Within DFT-PBEsol, beta-MnNi(110) surface (d_slab = 6.1 Å) is found to have a density of states within about 0.2 eV of the Fermi energy of 0.772 states/eV per atom, a spin polarisation near the Fermi level of -13.30 % and a largest local spin magnetic moment μ_spin of 3.669 μ_B.
ordered Sn0.5Ge0.5(10-10) surface [P-3m1, no. 164] (7.4 Å layer with hydrogen surface passivation) was studied in revPBE+D3(BJ), where its density of states within about 0.2 eV of the Fermi energy equals 0.050 states/eV per atom.